Simulation summary

F6 Fe1 Ga1 Li1 in P42nm by r2SCAN+U => number of electrons in occupied 2p states per F atom 5.7, VBM-referenced center of mass of the occupied F 2p partial DOS -5.23 eV
Ni1 O6 Sb1 Sr2 in C2/m by r2SCAN+U => number of electrons in occupied 2p states per O atom 5.2, DOS-weighted average of E − E_F over occupied O 2p states -2.27 eV
Cs2HfCl4F2 in C2/m by r2SCAN+rVV10 => number of electrons in occupied 2p states per F atom 5.6, VBM-referenced center of mass of the occupied F 2p partial DOS -2.91 eV
As3 Ga1 Hf2 in P-4m2 by DFT-r2SCAN => number of electrons in occupied 5d states per Hf atom 3.1, DOS-weighted average of E − E_F over occupied Hf 5d states -2.82 eV, number of electrons in occupied 4s states per Ga atom 1.1, DOS-weighted average of E − E_F over occupied Ga 4s states -6.57 eV, number of electrons in occupied 4p states per Ga atom 2.1, number of electrons in occupied 4s states per As atom 1.5
Cl1 La6 N3 S4 in Pnma by DFT-r2SCAN => number of electrons in occupied 3p states per S atom 4.7, VBM-referenced center of mass of the occupied S 3p partial DOS -1.85 eV, number of electrons in occupied 3p states per Cl atom 5.3, VBM-referenced center of mass of the occupied Cl 3p partial DOS -4.95 eV
Bi2 Ga2 Rb1 in I4/mmm by r2SCAN+rVV10 => number of electrons in occupied 4p states per Rb atom 6.0, DOS-weighted average of E − E_F over occupied Rb 4p states -12.85 eV, number of electrons in occupied 4s states per Ga atom 1.3, DOS-weighted average of E − E_F over occupied Ga 4s states -5.79 eV, number of electrons in occupied 4p states per Ga atom 1.8, number of electrons in occupied 6s states per Bi atom 1.7
Au3 Ge4 La2 Sn1 in P-4m2 by DFT-r2SCAN => number of electrons in occupied 5d states per La atom 2.1, DOS-weighted average of E − E_F over occupied La 5d states -3.08 eV, number of electrons in occupied 4f states per La atom 0.2, DOS-weighted average of E − E_F over occupied La 4f states -1.69 eV, number of electrons in occupied 5d states per Au atom 9.5, DOS-weighted average of E − E_F over occupied Au 5d states -5.62 eV
Bi4 Cl3 I1 O4 in P4mm by r2SCAN+rVV10 => number of electrons in occupied 5p states per I atom 5.3, VBM-referenced center of mass of the occupied I 5p partial DOS -1.37 eV, number of electrons in occupied 3p states per Cl atom 5.5, VBM-referenced center of mass of the occupied Cl 3p partial DOS -2.47 eV
CdNpMoO6 in P42nm by r2SCAN+U => number of electrons in occupied 4d states per Mo atom 3.6, VBM-referenced center of mass of the occupied Mo 4d partial DOS -4.24 eV, number of electrons in occupied 2p states per O atom 4.8, VBM-referenced center of mass of the occupied O 2p partial DOS -4.05 eV
As4 Mg2 Sr3 in C2/m by r2SCAN+rVV10 => number of electrons in occupied 4s states per As atom 1.8, DOS-weighted average of E − E_F over occupied As 4s states -10.30 eV, number of electrons in occupied 4p states per As atom 4.7, DOS-weighted average of E − E_F over occupied As 4p states -2.20 eV
Ba1 Ca10 Sr2 in Fmmm by DFT-r2SCAN => number of electrons in occupied 5p states per Ba atom 6.0, DOS-weighted average of E − E_F over occupied Ba 5p states -14.92 eV
Y4Se7S in P1 by DFT-r2SCAN => number of electrons in occupied 4d states per Y atom 1.8, number of electrons in occupied 4p states per Se atom 4.5, VBM-referenced center of mass of the occupied Se 4p partial DOS -3.50 eV, number of electrons in occupied 3p states per S atom 4.8, VBM-referenced center of mass of the occupied S 3p partial DOS -3.30 eV